Simulation summary

compound	symmetry	method	remark	magnetic moment [μB per atom]
Y3Ni13Ru2	Cmmm	DFT-r2SCAN	-	0.42
VMgO2	I41/amd	r2SCAN+U	-	0.00
KHf2Ta7C9	P4/mmm	DFT-r2SCAN	the magnetic order is undecided	0.04
CdPd3Zr3As2	Imm2	r2SCAN+rVV10	-	0.00
Mg8Hg3MoTe12	P1	r2SCAN+rVV10	-	0.00
ZrCu2Cd	Fm-3m	DFT-r2SCAN	-	0.00
SnSr2Se3	P-3m1	DFT-r2SCAN	-	0.00
SrCaO4H2	P-1	DFT-r2SCAN	-	0.00
Zr4Sc3CsN8	P3m1	DFT-r2SCAN	-	0.00
Y6GeV5O24	P-1	r2SCAN+U	the magnetic order is undecided	0.03
ordered Ga0.5Al0.5Sb	I-42d	DFT-r2SCAN	-	0.00
AcB6	Cmmm	DFT-r2SCAN	-	0.00
ZnPt50RuNi26	P3	DFT-r2SCAN	the magnetic order is undecided	0.02
Ta2Sc6C7	Fm-3m	DFT-r2SCAN	the magnetic order is undecided	0.06
FeCrO5P	Pnnm	r2SCAN+U	-	0.00
Ce2Si3	Imm2	DFT-r2SCAN	-	0.00
CuZnSi3N5	P21	DFT-r2SCAN	-	0.00
RbRu2O6	P63/mcm	DFT-r2SCAN	-	0.00
Al12Zn6MnW4V	Pm	vdW-DF-cx	-	0.00
Cd3Mg2TeS4	I-4m2	r2SCAN+rVV10	-	0.00
Ca2CdInOHS4	P-3m1	HSEsol	-	0.00
Ag2SrO2	P41212	DFT-r2SCAN	-	0.00
NbNa3Se4	Fdd2	r2SCAN+rVV10	-	0.00
GaTi4C2	R-3m	DFT-r2SCAN	-	0.00
Th2PtN2	P-3m1	r2SCAN+D4	-	0.00
K24Hg4BiAsTe10	R3m	r2SCAN+rVV10	-	0.00
Be3TaN3	P-6m2	r2SCANh	-	0.00
MgCaSe2	P4/mmm	r2SCAN+rVV10	-	0.00
RbBaPdTaO6	F-43m	r2SCAN+rVV10	-	0.00
rubidium triborate	P212121	DFT-r2SCAN	-	0.00
Mn2Pd3Pb	Pmmm	DFT-r2SCAN	-	0.00
niccolite (nickel arsenide)	-	DFT-PBEsol	-	0.00